Simulation summary

Compound & Theory & Remark & n-type SBH [eV] & p-type SBH [eV] \\
\hline
Re(10-10) (P6$_{3}$/mmc) contact on BeAl$_{2}$O$_{4}$(100) (Pnma) & r²SCAN+rVV10 with HSE06 band edges & this method failed a lab check: a barrier's change between two metals on one substrate & 4.71 & 3.70 \\